{"compound": "the reaction Ir(CH2CHCH2)2* + O* → Ir(CH2CHCH2)* + CH2CH(CH2)O* on Ir(111)", "method": "harmonic transition-state theory on r2SCAN+rVV10//rev-vdW-DF2", "remark": "the same calculation in rev-vdW-DF2 missed its lab check on barriers; the saddle is only one stage's, and another may be higher; a lower path, on which other bonds change too, may exist; the barrier may be far too high, as the path may not begin at the reactant's lowest pose; DFT didn't follow the whole path", "log10 of the site-normalized forward rate constant in s⁻¹ at unit coverages, 200 °C": -7.4, "log10 of the site-normalized forward rate constant in s⁻¹ at unit coverages, 300 °C": -3.7, "log10 of the site-normalized forward rate constant in s⁻¹ at unit coverages, 400 °C": -1.1, "log10 k_b (s⁻¹ per site, unit coverages) at 300 °C": -1.2}
{"compound": "H2O* → OH* + H* step on ruthenium(0001) carrying 3.1 preadsorbed N,N'-dimethylacetamidinate (Me-amd) ligands per nm²", "system": "1.59 nm² cell, Me-amd: N,N'-dimethylacetamidinate", "method": "harmonic transition-state theory on RPBE//rev-vdW-DF2", "base-10 logarithm of the forward reaction rate constant in s⁻¹ at 200 °C": 8.9, "base-10 logarithm of the forward reaction rate constant in s⁻¹ at 300 °C": 9.6, "base-10 logarithm of the forward reaction rate constant in s⁻¹ at 400 °C": 10.1, "log10 k_b (s⁻¹ per site, unit coverages) at 300 °C": 7.6}
{"compound": "Rh(CH2CHCH)(CO)2* → Rh(CO)2* + CH2CHCH* on Rh(100)", "method": "harmonic transition-state theory on rev-vdW-DF2", "remark": "this method missed its lab check on barriers", "base-10 logarithm of the forward reaction rate constant in s⁻¹ at 200 °C": 11.0, "base-10 logarithm of the forward reaction rate constant in s⁻¹ at 300 °C": 11.3, "base-10 logarithm of the forward reaction rate constant in s⁻¹ at 400 °C": 11.6, "log10 k_b (s⁻¹ per site, unit coverages) at 300 °C": 8.9}
{"compound": "splitting of surface-bound Si2H6 into 2 surface-bound SiH3 fragments on molybdenum(321) with a pre-existing silicon coverage of 5.4 atoms per nm²", "system": "simulation cell of 1.11 nm² in the surface plane", "method": "harmonic transition-state theory on RPBE//rev-vdW-DF2", "remark": "an adsorbate has partly split; it may split as it lands; the barrier may be far too high, as the top wasn't joined to the reactant; no saddle, as the path falls straight to the products; further bonds break past the saddle", "base-10 logarithm of the forward reaction rate constant in s⁻¹ at 200 °C": 4.2, "base-10 logarithm of the forward reaction rate constant in s⁻¹ at 300 °C": 5.6, "base-10 logarithm of the forward reaction rate constant in s⁻¹ at 400 °C": 6.7}